DFT results

monoclinic ZrO2, V_O-Sr_Zr associate, charge -1, spin 1/2, on the O site with 3 Zr at a mean 2.09 Å, about C1 symmetry, nucleus: Zr with 6 O at 2.07 to 2.18 Å, with the most spin by PBEsol on HSE06 geometries (remark: not checked against measurements) => quadrupole coupling eQVzz/h of ⁹¹Zr -55.7 MHz
HfZrO4 (space group Pc, no. 7), Ta_Hf-La_Hf associate, polar orthorhombic phase, Hf and Zr in alternate (001) planes, charge +1, spin 1/2, about C1 symmetry, nucleus: Zr with 7 O at 2.03 to 2.29 Å, 4.03 Å from the atom with the most spin by DD-PBE0 on HSE06 geometries (remark: a lower, rearranged state exists) => quadrupole coupling eQVzz/h of ⁹¹Zr 24.3 MHz, net spin on the atom (in its Voronoi cell) 0.008 electrons